First-principles data

LaPbAlNbO6 (space group No. 216) (at 20 GPa) was studied in PBE+SOC, where its density of states within about 0.2 eV of the Fermi level equals 0.503 states/eV per atom. AuBiS2 (space group No. 156) (in the AuInS2 lattice) was studied in PBE+D3(BJ), where its density of states within about 0.2 eV of the Fermi level equals 0.263 states/eV per atom and its mean Fermi velocity equals 4.718 10⁵ m/s. Within DFT-PBEsol, GePb3C3Sn (space group No. 156) (at 6 GPa) is found to have a density of states within about 0.2 eV of the Fermi level of 0.199 states/eV per atom. VHfCN (space group No. 123) was studied in DFT-r2SCAN (remark: doubtful: the run may have ended in a false, metastable or unconverged electronic or spin state), where its density of states within about 0.2 eV of the Fermi level equals 0.634 states/eV per atom and its largest spin moment on one atom equals 0.000 μB.